Within HSE06, MgNb₂Rh₃Sb₃ (Cc) is found to have a calculated minimum direct band gap of 1.38 eV, a calculated fundamental gap including spin–orbit effects of 1.32 eV and a calculated lowest direct energy gap with spin–orbit effects of 1.37 eV.

RbLiCdTe₂ (I-4m2) was studied in r²SCAN+rVV10, where its electron effective mass for density of states calculations equals 0.19 mₑ, its NC (300 K) equals 2.1e+18 cm⁻³, its energy of the next conduction band above the lowest one equals 1.17 eV, its hole mass equals 0.75 mₑ, its mdh* equals 2.0 mₑ and its effective DOS Nv (T = 300 K) equals 7.3e+19 cm⁻³.